Computed values

1. adsorption structure of F2 on bare, non-hydroxylated α-Al2O3(0001), coverage 0.73 per nm², reacted: split into 2 × F (on Al), 1 F-F bond opened: r2SCAN+rVV10 (remark: the gap nearly closes, so it's sensitive to the cell and method) shortest bond from adsorbate F to surface Al 1.65 Å